Computed values

Crystal  Symmetry  System  Theory  Result
V3Ag2S6Te  P-62m, no. 189  -  PBEsol  DOS within ~0.4 eV of EF 0.434 states/eV per atom
Ni15FeMn4  P4/mmm, no. 123  Co incorporated on the Ni sublattice (Co_{Ni}) (site 4 of 6), 3.33% Co substitution  r2SCAN  DOS within ~0.4 eV of EF 0.556 states/eV per atom; spin polarisation in the vicinity of the Fermi level -36.66 %; largest local magnetic moment (spin contribution) 3.650 μB
CaCuSi2  Cmcm  -  r2SCAN  DOS within ~0.4 eV of EF 0.262 states/eV per atom
Ti2PSb  P6_3/mmc, no. 194  Ge incorporated on the Sb sublattice (Ge_{Sb}), 1 out of 8  r2SCAN  DOS within ~0.4 eV of EF 0.493 states/eV per atom
Rh3MgB  Pm-3m, no. 221  neutral native B interstitial (B_{i}), 35-site supercell  PBEsol  DOS within ~0.4 eV of EF 0.685 states/eV per atom
PtSnTe  Pca21  -  HSE06  DOS within ~0.4 eV of EF 0.074 states/eV per atom
Sr3InO  Pm-3m  -  SG4  DOS within ~0.4 eV of EF 0.649 states/eV per atom
Hf4FePt  P4/mcc  neutral O interstitial, 24-atom cell  vdW-DF2  DOS within ~0.4 eV of EF 0.975 states/eV per atom